Calculated properties

DFT-r2SCAN predicts that wurtzite GaN containing 16.7 at.% lanthanum relative to total cations ((0001) film at 0% biaxial strain, one quasi-random Ga40La8N48 cell) (remark: not checked against measurements) has a kt² of 1.9 %.